Within rev-vdW-DF2, W2Mo2SeTe7 (space group P3m1, no. 156) (-1% isotropic strain within the (0001) plane) is found to have a cell parameter a of 3.482 Å, a c of 28.12 Å, a ρ of 8.616 g/cc, an average nearest-neighbour interatomic distance of 2.704 Å, a shortest W nearest-neighbour distance of 2.574 Å and a longest center-to-vertex distance in the W coordination polyhedron of 2.741 Å.